Computed values

Within PBEsol on HSE06 geometries, the Y_Zr-F_O associate in monoclinic ZrO2 (defect charge -1, S = 1/2, O position (3 × Zr, d_avg = 2.09 Å), ~C1 point symmetry) is found to have a spin population summed over all F atoms of 0.01 electrons, a spin population summed over all O atoms of 0.31 electrons, a spin population summed over all Y atoms of 0.00 electrons and a spin population summed over all Zr atoms of 0.68 electrons.